First-principles data

Compound	Symmetry	Case	Functional	Result
VGe₃	Pm-3n	-	DFT-PBEsol	lattice constant a 5.019 Å; density 7.061 g/cm³; mean distance to the nearest neighbour 2.584 Å
Zr2NbN3	Immm	+1.2% biaxial strain in the (001) plane	DFT-PBE	lattice constant a 3.242 Å; lattice constant b 4.585 Å; lattice constant c 9.549 Å; density 7.426 g/cm³; mean distance to the nearest neighbour 2.265 Å; shortest distance from Nb to its first shell of neighbours 2.276 Å